Calculated properties

Crystal, Space group, Case, Method, Remark, Result
ordered Zn₀.₂₅Hg₀.₇₅Te, "R3m, No. 160", -, HSE12s, -, calculated min. direct gap 0.374 eV
BeHg₅Se₄Te₂, "P3m1, No. 156", -, HISS, -, calculated min. direct gap 0.195 eV
ordered In₀.₄Al₀.₆P, "R3m, No. 160", cell parameters taken from In₂Al₃As₅, r2SCANh+SOC, -, calculated min. direct gap 2.048 eV
Hf3Si3N8, R-3m, -, r2SCAN+rVV10, -, calculated min. direct gap 2.290 eV
CuCd₂GaSe₄, "I-4, No. 82", ε_biax = -3.6% in the (110) plane, DFT-HSE06, -, "calculated min. direct gap 1.167 eV; strain energy per atom 20.01 meV per atom; average in-plane normal stress (+ tensile, − compressive) -3.525 GPa"
In2Al3PAs4, I-4m2, -, DFT-HSE06, -, calculated min. direct gap 1.807 eV
Rb₂PtO₂, "Immm, No. 71", -, DD-RSH-CAM, -, calculated min. direct gap 4.976 eV
Al₃PSb₂, "Pmm2, No. 25", cell parameters taken from Ga₃PSb₂, DFT-PBEsol, -, calculated min. direct gap 0.352 eV
MgY2O4, Cmce, -, DFT-HSE06, -, calculated min. direct gap 5.743 eV
ordered CaSe₀.₈Te₀.₂, "Immm, No. 71", -, DFT-PBEsol, -, calculated min. direct gap 1.782 eV
Sn₄TiS₄Se₆, "P3m1, No. 156", P = 4 GPa, optB86b-vdW, doubtful: the gap is so narrow that the bands may be crossed or inverted, calculated min. direct gap 0.314 eV
Li7O2Cl3, I4/mmm, at 6 GPa, DD-RSH-CAM, -, calculated min. direct gap 9.042 eV